* V-Cr-Fe compound VCr$_2$Fe$_6$ (No. 71): MACE-MPA-0 (machine-learned potential) (remark: doubtful: the cell and its end members may not have kept one structure) energy of mixing from VCr8 and VFe8 in the I4/mmm structure 54.52 meV/atom